Calculated properties

When neutral V(Zn) in ZrPd₆Zn in P4/mmm (32-atom host supercell) is calculated with DFT-HSE06, the DOS within ~0.4 eV of E_F is 0.443 states/eV per atom. When RhPtSi in F4̄3m is calculated with HISS, the DOS within ~0.4 eV of E_F is 0.245 states/eV per atom. When neutral Sn(Zr) (site 1 of 2) in Zr₂TiSn₂Se₁₀ in P3m1 (45-atom host supercell) is calculated with r2SCANh (remark: doubtful: the step to a band edge, which was taken from another method's bands, may not hold here), the computed largest energy gap near the Fermi level is 0.671 eV and the computed ε(lowest unoccupied) − ε(highest occupied) is 0.671 eV. When LaRuPdSi₂(100) in I4̄m2 (12.3 Å thick film) is calculated with DFT-r2SCAN, the mean nearest-neighbor separation is 2.510 Å, the film thickness measured between the outermost atomic centers is 10.89 Å and the shortest interatomic distance is 2.318 Å. When Fe₃CoNi(110) in P4mm (5.2 Å thick film) is calculated with DFT-HSE06 (remark: doubtful), the work function is 4.5 eV. We ran r2SCAN+rVV10 on W₂Co₂NiRh in C2 and found that its DOS within ~0.4 eV of E_F is 1.007 states/eV per atom. We ran DFT-PBEsol on DyCuAs₂(100) in P4/nmm (3.9 Å thick film) and found that its spin polarisation near the Fermi level is -79.72 % and its largest on-site spin moment is 4.537 Bohr magnetons. We ran r2SCAN+SOC on neutral V(Au) in Mg₄RhPd₂Au in R3̄m (32-atom cell, μ_i = μ_i(pure element)) (remark: doubtful: it includes the strain energy of another functional's geometry) and found that its defect formation energy is 1.4 eV.